Computed values

interstitial C near the interface of SiO2 on 4H-SiC(11-20), 4.6 Å into the amorphous SiO2 from interface 2, bonded to 1 O + 1 Si at charge +2, bonded to 1 O + 2 Si at charge -2
functional: HISS
remark: one site in one model; a metastable level in HSE06; includes a wider rearrangement of the stack; the same calculation in HSE06 missed its lab check
transition level above valence band of 4H-SiC (+1/0): 0.54 eV

C in place of Si close to the boundary between the Al<sub>2</sub>O<sub>3</sub> film and the 4H-SiC(0001) substrate, 3.4 Å inside 4H-SiC from interface 1, where its Si face (0001) meets Al<sub>2</sub>O<sub>3</sub>, site bonded to 4 C
functional: TASK
remark: one site in one model; a metastable level in HSE06; the same calculation in HSE06 missed its lab check
transition level above valence band of 4H-SiC (-1/-2): 2.85 eV